Calculated properties

Calculations on the band of the C-C stretch of CH bonded to two C and Hf (the higher in wavenumber of 2 such; 2 modes per cell) at the reacting site after the step N-H* + HfCp(NMe2)3 → N-Hf(C5H5)(NMe2)2* + HNMe2 on β-Si₃N₄(0001) with 6.0 NH₂/nm² and 6.0 NH/nm² (cell area 1.5 nm²) with rev-vdW-DF2 (remark: not checked against measurements; the product may have lower forms) yield an infrared intensity (per cell, field normal to the surface) of 0.0 km/mol.
With DFT-PBEsol, we obtain for the band of the antisymmetric stretch of H bonded to two Si (one mode per cell) at the reacting site after the step SiH2Cl* → SiH* + HCl(g) (at two bonded surface atoms (Si-SiH2Cl and Si-H)) on Si(110) surface with all other sites capped by H (cell area 1.3 nm²) (remark: not checked against measurements; the product may have lower forms; rough, from few k-points) an infrared intensity (per cell, summed over both in-plane directions) of 2200 km/mol.